First-principles data

Compound & System & Functional & Remark & Result \\
\hline
clean (110) surface of RuAl & surface Al atom (bonded to 6 Ru and 2 Al, and to O of the adsorbate; level with the adsorbate-free surface's top heavy atom; one of 2 alike) beside reacted RuO4 (split into O2Ru (on Al and Ru) and 2 × O (on Al and Ru)), at a coverage of 1.00/nm² & RPBE ΔSCF on r2SCAN+rVV10 geometries & its lab check passed, but had no case like this; its calibration, in a metal, may not carry over; other products may be lower & Al 2p3/2 core-level binding energy (CLBE, Fermi-level reference, aligned to one measured peak) 72.06 eV \\
bare α-Al2O3(0001) & surface Al atom (bonded to 3 O, and to O of the adsorbate; 0.5 Å above the adsorbate-free surface's top heavy atom) beside intact adsorbed hexafluoroacetylacetone (enol), coverage 0.73 per nm² & PBEsol ΔSCF on r2SCAN+rVV10 geometries & its lab check passed, but had no case like this; its calibration, in a metal, may not carry over; at best metastable, as a reacted form is lower; a bond of the surface opens & Al 2p3/2 XPS binding energy referred to the vacuum level of the surface before adsorption and calibrated to a single measured peak 78.88 eV \\
clean (10-10) surface of AlN & surface Al atom (bonded to 3 N, and to Br of the adsorbate; 0.1 Å above the adsorbate-free surface's top heavy atom) beside reacted HBr (split into Br (on Al) and H (on N)), at a coverage of 1.08/nm² & PBEsol ΔSCF on r2SCAN+rVV10 geometries & its lab check passed, but had no case like this; its calibration, in a metal, may not carry over; other products may be lower & Al 2p3/2 XPS binding energy referred to the vacuum level of the surface before adsorption and calibrated to a single measured peak 78.21 eV \\